Simulation summary

CaSnTe₂ (space group P4/nmm, no. 129) by HSE06 -> theoretical minimum direct band gap 0.71 eV, theoretical band gap with SOC 0.55 eV
WO3 (space group I-42d) by HSEsol -> theoretical minimum direct band gap 4.69 eV, ρ 5.86 g cm⁻³, decomposition energy ΔE_d (compound minus competing phases) 18 meV/atom [experimental value: WO3 (P21/c): smallest direct gap = 3.5 eV (direct optical gap, photoelectrochemical), density = 7.16 g/cm³ (specific gravity)]
ScAlO₃ (space group R3̄, no. 148) by HSE06+D3 -> theoretical minimum direct band gap 6.57 eV, ρ 4.07 g cm⁻³, decomposition energy ΔE_d (compound minus competing phases) 69 meV/atom [experimental value: ScAlO3 (perovskite, Pnma): density = 4.28 g/cm³]
RbNa₆Zn₈InF₂₄ (space group R3, no. 146) by HSE06 -> theoretical bandgap 4.35 eV
LaO (space group P4/nmm) by r2SCAN -> theoretical bandgap 0.00 eV [experimental value: LaO (NaCl type, Fm-3m): band gap = 0 eV (metallic, no gap)]
Hg₄Ir₄O₁₃ (space group F4̄3m, no. 216) by r2SCAN -> bulk elastic modulus 172 GPa
Ir3In3As4 (space group Im-3m) by r²SCAN+rVV10 -> V/N 18.3 A^3/atom
CaGdPt₂ (space group P4/mmm, no. 123), (001) surface plane by r2SCAN -> surface energy per unit area 1.15 J/m²
NaGaSi (space group P6₃/mmc, no. 194) by PBEsol -> ΔH_f -0.06 eV/atom
KSrMnTaO₆ (space group F4̄3m, no. 216) by r²SCAN+rVV10 -> net spin moment 0.00 μB/atom
Mg8Ta4O17 (space group C2), no spin by r²SCAN+U -> ρ 6.15 g cm⁻³
TaOsIrZn (space group F4̄3m, no. 216) by r2SCAN -> ρ 17.63 g cm⁻³, decomposition energy ΔE_d (compound minus competing phases) -8 meV/atom, cohesive energy 6.63 eV/atom, DOS at the Fermi level 0.04 per eV per atom